gas-phase reaction Si(CH3)3(N(CH3)2) + SiH3OH → Si(CH3)3(OSiH3) + HN(CH3)2, second reactant: a molecular model of a lone silanol, in its smallest model; surface modeled: silica / PBE0-D3(BJ)//ωB97X-D3(BJ) (remark: not checked against measurements) / Δ‡H at 298 K (singlet PES, referenced to separated reactants) 39.7 kJ mol⁻¹